{"compound": "Cs2InSb", "space_group": "Amm2", "method": "HSE", "mass density [g/cm³]": 4.166, "average nearest-neighbour interatomic distance [Å]": 3.447, "lattice parameter a [Å]": 4.640, "unit-cell parameter b [Å]": 5.942, "unit-cell edge length c [Å]": 14.52, "mean bond length between the Sb site and its 2 nearest neighbours [Å]": 2.911}